First-principles data

We ran rev-vdW-DF2 on CC(O)CHC(CF3)O(ads) on Ru(0001) and found that its net Bader charge on the adsorbate is -1.51 e, its work function change on adsorption (one adsorbate per 1.59 nm²) is 0.12 eV and its highest harmonic wavenumber of the adsorbate is 3078 cm-1.